Calculated properties

According to DFT (r2SCAN), tetragonal SrPt2InSn (P4/nmm, tetragonal) has a 450 nm reflectance of 45 %, a 550 nm reflectance of 61 %, a 633 nm reflectance of 58 % and a 650 nm reflectance of 61 %.